DFT results

tetragonal AgGaS2 | revPBE+D3 | longitudinal speed of sound: 4.08 km/s | transverse speed of sound: 1.48 km/s | Debye temperature: 172 K; vs observed: Debye temperature 255 K (T → 0 K)
alpha-SnS (space group Pnma) | rev-vdW-DF2 | longitudinal speed of sound: 3.48 km/s | transverse speed of sound: 2.06 km/s | Debye temperature: 229 K; vs observed: longitudinal speed of sound 3715 m/s (ultrasonic pulse echo), transverse speed of sound 1701 m/s (ultrasonic pulse echo), Debye temperature 270 K (orthorhombic, 80 K)